monoclinic Pd5B2 (100) on a cubic BAs (110) substrate by r²SCAN+rVV10 (remark: this method failed a lab check: work of separation) → work of separation 2.20 J/m²
cubic Li2S (110) on a cubic InP (110) substrate by r²SCAN+rVV10 → work of separation 1.16 J/m², shortest distance across 2.52 Å, interface dipole -1.10 eV